{"compound": "low-density a-InGaZnO4 (ρ = 5.53 g/cm³)", "system": "O atom (neighbours Zn at 1.95 Å (which has 4 O), In at 2.08 Å (5 O), In at 2.08 Å (5 O); 3.44 Å from the defect) at an O vacancy with one H 3.2 Å away (charge 0; as H on metal; the missing O was bonded to 3 In and 1 Ga; the metals nearest to the vacant site are In at 1.9 Å, Zn at 2.1 Å, In at 2.3 Å, Ga at 3.0 Å and Ga at 3.5 Å)", "method": "r²SCAN", "remark": "a learned potential made the glass; this form is never the stable one in HSE06", "net s spin on the atom (in its PAW sphere) [electrons]": 0.006, "net p spin on the atom (in its PAW sphere) [electrons]": 0.052}